## B20 cobalt monosilicide, under an applied pressure of 4.5 GPa
HSEsol results
theoretical band gap: 0.00 eV